DFT results

With r²SCAN, we obtain for tetragonal Nb$_4$CoGe$_3$ [I4/mcm] (remark: the magnetic order is undecided) a magnetic moment of 0.00 Bohr magnetons per atom.
With r²SCAN, from the Fermi surface, we obtain for cubic TlWO$_3$ [Pm$\bar{3}$m] a ⟨ħω_p⟩ of 5.16 eV.
With r²SCAN, we obtain for Ac2TiGe2O9 [I222] an enthalpy of formation of -2.85 eV atom⁻¹.
Calculations on trigonal NaGe$_2$HO [P$\bar{3}$m1] with r²SCAN+rVV10 yield a m$_e$* of 0.10 m_0.
Calculations on tetragonal Na$_2$CuAlSb$_2$ [P$\bar{4}$m2] with r²SCAN yield an atomic volume of 23.4 Å³ per atom.
Calculations on Th3Be2Si3H [P-62m] with the learned potential PET-MAD, at its own relaxed structure and not DFT's yield a volume after relaxation with a machine learning potential of 19.28 Å³ per atom, a formation energy ΔE$_f$ with structures relaxed and evaluated by a machine-learned interatomic potential of -0.636 eV atom⁻¹ and a ΔE$_{MLIP}$ vs. competing phases (all phases MLIP-relaxed) of 59 meV/atom.
With r²SCAN, we obtain for orthorhombic SrAl$_2$GeO$_6$ [Cmcm] (temperature: 300) a four-phonon scattering fraction for heat-carrying modes at 300 K from the Boltzmann transport equation with r2SCAN of 3 % and a cutoff MFP giving half of the total lattice thermal conductivity at 300 K by the BTE with the r2SCAN meta-GGA of 30.7 nm.
With r²SCAN, we obtain for antiperovskite Lu3InN [Pm-3m] a plasma energy ħω_p (r2SCAN) of 3.38 eV, an electrical resistivity of a square nanowire 8 nm wide at 300 K (r2SCAN) of 51.9 μΩ·cm, a phonon contribution to the resistivity at 77 K (Ziman formula, r2SCAN meta-GGA) of 3.73 μΩ·cm, a phonon-limited temperature coefficient of resistivity α (r2SCAN, 300 K) of 0.38 % per K, a Drude relaxation time at 300 K of 18.7 fs and a ratio of the largest to the smallest principal resistivity calculated with r2SCAN of 1.
Calculations on tetragonal ZrZnAl$_2$ [P4/mmm] with r²SCAN yield a magnetic moment of 0.00 Bohr magnetons per atom.
Calculations on WFeP [Pnma] with r²SCAN (remark: the magnetic order is undecided) yield a magnetic moment of 0.00 Bohr magnetons per atom.
Calculations on InTa2Se4 [Imm2] with r²SCAN+rVV10 yield a photon-energy span of the hyperbolic band of 0.29 eV, a chroma of 9, a color coordinate L* of 64, a color coordinate a* of 2, a CIELAB b* of -8 and a lowest principal plasma energy of 0.45 eV.
With anisotropic Eliashberg theory in PBEsol, we obtain for Mg3B4 [Immm] an anisotropic Eliashberg T$_c$ of 0.0 K.